Calculated properties

compound & space group & case & theory & remark & conduction band minimum below the vacuum level [eV] \\
\hline
W$_2$MoS$_4$Te$_2$ & - & neutral tellurium-on-sulfur antisite defect (TeS) (site 4 of 4) in a sheet, 27-atom cell & vdW-DF3-opt2 & doubtful & 3.6 \\
orthorhombic Cs$_2$RbMnO$_4$(100) & Imm2, orthorhombic & 15.7 Å film & r²SCAN & - & 1.5 \\